First-principles data

## orthorhombic MgSnO₂ (Pmm2), sheet, 2-layer-thick film
rVV10 results
remark: doubtful
electron affinity: 2.5 eV

## orthorhombic ordered In₀.₅Ga₀.₅Sb(110) (Pmn2₁), film 8.7 angstroms in thickness
HSE06 results
electron affinity: 4.0 eV

## In3GaTe2Se2, sheet
PBEsol+D3(BJ) results
remark: doubtful
electron affinity: 4.3 eV

## tetragonal RbAlO₂(110) (I-42d), film 15.8 angstroms in thickness
r2SCAN+D3(BJ)-ATM results
electron affinity: 1.3 eV

## trigonal LaPbSbO₆(11-20) (P312), film 8.2 angstroms in thickness
r2SCAN results
electron affinity: 5.0 eV

## hexagonal NaGaSi(11-20) (P6₃/mmc), film 8.2 angstroms in thickness
r2SCAN results
electron affinity: 3.6 eV

## trigonal SrSbAsO₆(11-20) (P312), film 10.2 angstroms in thickness
PBEsol+D3(BJ) results
electron affinity: 4.6 eV

## tetragonal In₂Ga₂BAs₅(100) (I-4m2), film 7.9 angstroms in thickness
PBEsol results
electron affinity: 4.5 eV

## tetragonal LaTaO₄(101) (I4₁/a), film 14.6 angstroms in thickness
r2SCAN results
electron affinity: 0.8 eV

## orthorhombic YCuS₂(100) (Pnma), film 19.9 angstroms in thickness
HSE06 results
electron affinity: 3.4 eV

## tetragonal GeTe(001) (P4/m), film 9.9 angstroms in thickness
PBEsol results
electron affinity: 4.2 eV
experiment: GeTe (R3m): electron affinity = 4.2 eV (2e+20 carriers per cm³, from Al-Al2O3-GeTe junction, tunnelling)

## NaMn3O6 (C2/m), (010) surface, 4.2 Å film
HSE06 results
electron affinity: 5.3 eV

## rhombohedral MgAgCl₃(11-20) (R-3), film 9.7 angstroms in thickness
PBEsol results
electron affinity: 4.1 eV

## WSi2C3 (I-4m2), (100) surface, 6.2 Å film
r2SCAN results
electron affinity: 5.1 eV

## orthorhombic GaB₂P₃(100) (Imm2), film 8.4 angstroms in thickness
r2SCAN results
electron affinity: 4.8 eV

## antifluorite Li₂O(110), film 4.9 angstroms in thickness
HSE06 results
electron affinity: 1.3 eV

## orthorhombic Fr₂TeS₂(110) (Cmc2₁), film 12.8 angstroms in thickness
HSE06 results
electron affinity: 1.6 eV

## monoclinic GaAl₂AsSb₂(010) (Cm), film 8.5 angstroms in thickness
rSCAN results
electron affinity: 4.1 eV

## tetragonal SnHg₃S₄(100) (I-42m), film 15.0 angstroms in thickness
HSE06 results
electron affinity: 4.1 eV

## orthorhombic ordered AlP₀.₆Sb₀.₄(100) (Imm2), film 8.1 angstroms in thickness
PBEsol results
electron affinity: 4.3 eV

## hexagonal Rb₂NaAs(11-20) (P6₃/mmc), film 10.8 angstroms in thickness
r2SCAN results
electron affinity: 2.2 eV

## monoclinic Hf₂ZrTiSe₈ (P2/m), sheet, 2-layer-thick film
LDA results
electron affinity: 5.6 eV

## Mg₂PbS₃, (11-20) film, approximately 8 Å thick, indexed in the ordered unit cell, with Sn on the outermost Pb sites
HSE06 results
electron affinity: 3.2 eV

## trigonal BiSF (P3m1), sheet, 1-layer-thick film
r2SCAN+rVV10 results
remark: doubtful
electron affinity: 5.0 eV

## orthorhombic TiVO₄(010) (Imm2), film 9.4 angstroms in thickness
r2SCAN results
electron affinity: 4.5 eV

## orthorhombic ordered MoS₁.₅Te₀.₅ (Pmc2₁), sheet, 1-layer-thick film
LDA results
remark: doubtful
electron affinity: 4.7 eV

## CeIrSb (Pnma), (010) surface, 6.8 Å film
PBEsol results
electron affinity: 3.6 eV

## monoclinic KTcO₃(001) (P2₁/m), film 6.5 angstroms in thickness
PBEsol results
electron affinity: 2.5 eV

## CsTlZn2Sb2 (P-3m1), (11-20) surface, 9.0 Å film
PBEsol results
electron affinity: 3.1 eV

## tetragonal AgSbS₂(100) (P4mm), film 8.2 angstroms in thickness
WC results
electron affinity: 4.5 eV

## rhombohedral HgZn₄S₃Te₂(11-20) (R3m), film 6.1 angstroms in thickness
r2SCAN results
electron affinity: 3.8 eV

## monoclinic InGa₂Te₃ (Cm), sheet, 2-layer-thick film
PBEsol+D3 results
electron affinity: 3.5 eV